Computed values

Crystal; Method; Remark; Result
interstitial H in amorphous In-Zn oxide (In:Zn = 1:2); HSE06; "a learned potential made the glass; not checked against measurements; the RPA puts such levels lower in energy; some of its traps are shallow in r2SCAN, and may ionise in a larger cell"; "SD of the (+1/-1) CTL over sites 0.22 eV; standard deviation of the (+1/-1) charge transition level over sites, after any downhill hop in each charge state 0.21 eV; site-to-site spread (1σ) in the (+1/-1) defect level with only the hydride included in charge state -1 0.19 eV"
oxygen vacancy in amorphous InGaZnO4 (cooling rate 3 K/ps); HSE06 (relaxed in HSE06); "a learned potential made the glass; not checked against measurements; the RPA puts such levels lower in energy; leaves out sites that trap nothing; some of its traps are shallow in r2SCAN, and may ionise in a larger cell"; "SD of the (+2/0) CTL over sites 0.44 eV; standard deviation of the (+2/0) charge transition level over sites, after any downhill hop in each charge state 0.33 eV; standard deviation across sites of the ε(+2/0) level, with the +2 and 0 states at the same site 0.39 eV"
amorphous indium zinc oxide (2:1 In:Zn) with one O replaced by Cl; r2SCAN; "a learned potential made the glass; not checked against measurements; some sites trap no further electrons; some of its traps are shallow in r2SCAN, and may ionise in a larger cell"; SD of the (+1/-1) CTL over sites 0.40 eV
H interstitial in amorphous Ga-Zn-O (Ga:Zn = 2:1); r2SCAN; "a learned potential made the glass; not checked against measurements; the RPA puts such levels lower in energy"; "SD of the (+1/-1) CTL over sites 0.19 eV; standard deviation of the (+1/-1) charge transition level over sites, after any downhill hop in each charge state 0.19 eV; site-to-site spread (1σ) in the (+1/-1) defect level with only the hydride included in charge state -1 0.20 eV"